Computed values

r2SCAN+rVV10 predicts that a free-standing (111) slab of polar orthorhombic (Pca21) Hf₀.₅Zr₀.₅O₂ with 5 cation layers (polar axis along c, alternating Hf/Zr layers, 1 extra O per 45 Å² on each face, bound as peroxide) (remark: not checked against measurements) has a mean bond distance from O to its 3 nearest-neighbor cations at the surface the polarization points toward of 2.16 Å, an average Bader charge of 3-fold coordinated O on the positive polar surface of -1.33 e, a mean bond distance from O to its 4 nearest-neighbor cations at the surface the polarization points toward of 2.19 Å, an average Bader charge of 4-fold coordinated O on the positive polar surface of -1.34 e, a mean bond length of peroxide O bound to 2 cations (at the polarization's positive face) of 2.24 Å and a mean Bader charge of peroxide O bound to 2 cations (at the polarization's positive face) of -0.70 e.

r2SCAN+rVV10 predicts that a substrate-free HfO₂ film 6 cation layers thick, cut parallel to the (110) plane of the tetragonal P42/nmc crystal (indexing cell: 3.6 × 3.6 × 5.2 Å, surface substitution: O → 2 Cl, count on each face: 1 per 26 Å² cell) (remark: not checked against measurements; the film left that phase as it relaxed, and what it became depends on the search) has an average bond length of 3-fold coordinated surface O of 2.08 Å, an average Bader charge of 3-fold coordinated surface O of -1.30 e, an average bond length of 4-fold coordinated surface O of 2.23 Å and an average Bader charge of 4-fold coordinated surface O of -1.37 e.

r2SCAN+rVV10 predicts that a freestanding ZrO₂ membrane with (1̄01) faces and 8 cation layers, derived from the monoclinic P21/c polymorph (peroxide-type oxygen adsorption on both sides, 1 O per side per 35 Å² cell) (remark: not checked against measurements) has a ⟨d_M–O⟩ for μ_3-O at the higher-E_vac surface of 2.11 Å, a mean QTAIM charge of O coordinated by 3 cations at the surface with the higher vacuum level of -1.31 e, a mean bond length of peroxide O bound to 1 cation (at the face with the higher vacuum level) of 1.99 Å, a mean Bader charge of peroxide O bound to 1 cation (at the face with the higher vacuum level) of -0.56 e, a mean bond length of peroxide O bound to 2 cations (at the face with the higher vacuum level) of 2.24 Å and a mean Bader charge of peroxide O bound to 2 cations (at the face with the higher vacuum level) of -0.70 e.